Calculated properties

* Ti3NbMn4 in Pmmm: GGA-PBEsol GH 82.37 GPa, aggregate Young's modulus Y (VRH) 218.5 GPa, Poisson's ratio (Hill) 0.326
* tetragonal Fe2Ni2Pd in P4/mbm, tetragonal: MACE-MPA-0 (machine-learned potential) GH 67.27 GPa, aggregate Young's modulus Y (VRH) 177.6 GPa, elastic stiffness coefficient c11 229.8 GPa, elastic stiffness coefficient c12 133.8 GPa, elastic stiffness coefficient c13 119.8 GPa, elastic stiffness coefficient c33 273.1 GPa
* rhombohedral Sc2SeTe in R3m, rhombohedral: PET-OMAD-S (machine-learned potential) GH 47.24 GPa, aggregate Young's modulus Y (VRH) 117.7 GPa, elastic stiffness coefficient c11 128.5 GPa, elastic stiffness coefficient c12 33.94 GPa, elastic stiffness coefficient c13 59.82 GPa, elastic stiffness coefficient c33 137.4 GPa
* rhombohedral HfMgO3 in R-3, rhombohedral: SevenNet-0 (machine-learned potential) GH 68.42 GPa, aggregate Young's modulus Y (VRH) 177.5 GPa, elastic stiffness coefficient c11 263.3 GPa, elastic stiffness coefficient c12 121.1 GPa, elastic stiffness coefficient c13 87.06 GPa, elastic stiffness coefficient c33 211.6 GPa
* Ge3SSe5 in P31m: PET-MAD-S 1.6+D3(BJ) (machine-learned potential) GH 19.53 GPa, aggregate Young's modulus Y (VRH) 51.37 GPa, elastic stiffness coefficient c11 115.2 GPa, elastic stiffness coefficient c12 54.84 GPa, elastic stiffness coefficient c13 13.96 GPa, elastic stiffness coefficient c33 59.83 GPa
* orthorhombic Br3IK2Te in Fmm2, orthorhombic: PET-MAD-S 1.6 (machine-learned potential) GH 5.47 GPa, aggregate Young's modulus Y (VRH) 14.13 GPa, frequency of the highest optical mode at Γ in the computed cell 158.0 cm-1, ΔE_mix vs. I4/mmm K2TeI4 and I4/mmm K2TeBr4 4.019 meV per atom, Poisson's ratio (Hill) 0.292, polycrystalline longitudinal sound velocity 2.285 km s⁻¹
* orthorhombic BiSbSc2 in Pbcm, orthorhombic: PET-OMat-S (machine-learned potential) GH 33.00 GPa, aggregate Young's modulus Y (VRH) 84.11 GPa, Poisson's ratio (Hill) 0.274, polycrystalline longitudinal sound velocity 4.064 km s⁻¹, transverse acoustic velocity vT in polycrystalline form 2.266 km s⁻¹, Debye temperature from elastic constants 249.9 K
* TaV3O10 in P1: CHGNet 0.3.0 (machine-learned potential) GH 35.90 GPa, aggregate Young's modulus Y (VRH) 90.61 GPa, frequency of the highest optical mode at Γ in the computed cell 943.0 cm-1, ΔE_mix vs. C2/c Ta2O5 and C2/c V2O5 3.043 meV per atom, Poisson's ratio (Hill) 0.262, polycrystalline longitudinal sound velocity 4.656 km s⁻¹
* orthorhombic Ca3GaIn in Cmcm, orthorhombic: MACE-MPA-0 (machine-learned potential) GH 19.27 GPa, aggregate Young's modulus Y (VRH) 46.41 GPa, Poisson's ratio (Hill) 0.204, polycrystalline longitudinal sound velocity 3.917 km s⁻¹, transverse acoustic velocity vT in polycrystalline form 2.389 km s⁻¹, Debye temperature from elastic constants 252.9 K
* Cu4Si in I4/m: PET-OMAD-S (machine-learned potential) GH 45.11 GPa, aggregate Young's modulus Y (VRH) 122.8 GPa, elastic stiffness coefficient c11 202.2 GPa, elastic stiffness coefficient c12 119.5 GPa, elastic stiffness coefficient c13 129.0 GPa, elastic stiffness coefficient c33 173.2 GPa
* trigonal BaFeO9Sn2Sr2 in P-3m1, trigonal: MACE-MPA-0 (machine-learned potential) GH 64.97 GPa, aggregate Young's modulus Y (VRH) 165.9 GPa, elastic stiffness coefficient c11 214.7 GPa, elastic stiffness coefficient c12 88.17 GPa, elastic stiffness coefficient c13 75.65 GPa, elastic stiffness coefficient c33 207.6 GPa
* cubic FeV2W in Fm-3m, cubic: MACE-MPA-0 (machine-learned potential) GH 85.58 GPa, aggregate Young's modulus Y (VRH) 232.0 GPa, elastic stiffness coefficient c11 391.3 GPa, elastic stiffness coefficient c12 205.8 GPa, elastic stiffness coefficient c44 81.09 GPa, Poisson's ratio (Hill) 0.355